Computed values

(010) Ga2 O7 V2 surface (C2/m, monoclinic), thickness t = 4.3 Å; HISS; net moment: 0.18 μB/atom
(100) Ge2 Mn2 Yb1 surface (I4/mmm, tetragonal), thickness t = 7.8 Å; r²SCAN (remark: 4f moments left out); net moment: 1.24 μB/atom
(100) Br5 Cl1 Cs2 Ir1 surface (I4mm, tetragonal), thickness t = 7.4 Å; r2SCAN+D3(BJ)-ATM; net moment: 0.11 μB/atom
(110) Al1 Co2 Ti3 surface (P4/mmm, tetragonal), thickness t = 6.0 Å; GGA-PBEsol; net moment: 0.00 μB/atom
(11-20) iron(II) carbodiimide surface (P6_3/mmc, hexagonal), thickness t = 4.6 Å; GGA-PBEsol (remark: not the ground state); net moment: 0.89 μB/atom
vanadyl dibromide (Immm, orthorhombic), 2D sheet, 1L nanosheet; r2SCAN+rVV10; net moment: 0.25 μB/atom
(001) Cr2 Ni1 Pd6 surface (Fmmm, orthorhombic), thickness t = 11.6 Å; r²SCAN (remark: not the ground state); net moment: 0.91 μB/atom
(11-20) potassium chromium disulfide surface (P-3m1, trigonal), thickness t = 7.2 Å; r²SCAN; net moment: 0.75 μB/atom
ordered PuOI0.5Cl0.5 (P4mm, tetragonal); HSE; net moment: 1.67 μB/atom
Co2 Cu7 Pt3 (Cmmm, orthorhombic); GGA-PBEsol; net moment: 0.33 μB/atom
(100) Co1 H3 Lu1 surface (Cmcm, orthorhombic), thickness t = 3.5 Å; GGA-PBEsol; net moment: 0.20 μB/atom
B2 Co2 Sm1 (I4/mmm, tetragonal); HSE12; net moment: 1.05 μB/atom